We ran SCAN on SrBi₂O₆ (space group P-31m) (P = 7.5 GPa) and found that its calculated E_gap is 2.06 eV. As measured, SrBi2O6 (P-31m) at ambient pressure has an optical gap of 2.0 eV (diffuse reflectance).
We ran PBEsol+DMFT on TiCo₂Sn (space group P4/mmm) (biaxially strained by -0.5% in the (001) plane) and found that its calculated E_gap is 0.00 eV.
We ran HSE on Li₆UO₆ (space group R-3m) (+3% biaxial strain in (0001), no Poisson relaxation) and found that its calculated E_gap is 4.04 eV.
We ran optB88-vdW on Zn₂HgSe₂Te (space group Cm) (cell parameters taken from Cd₂HgSe₂Te) and found that its calculated E_gap is 0.00 eV.
When Sn₄Se₃SC₄N₄F₄ (space group Pm) (biaxially strained by +0.75% in the (001) plane) is calculated with B3PW91, the calculated E_gap is 3.69 eV.
We ran HSE on Sn₂SeTe (space group Cm) (+1% strain along [100], no Poisson relaxation) and found that its calculated E_gap is 0.65 eV.
When CaPt₂GaSi (space group P4/nmm) is calculated with SOGGA, the calculated E_gap is 0.00 eV.
When MgTaRu₂ (space group Fm-3m) is calculated with SCAN, the calculated E_gap is 0.00 eV.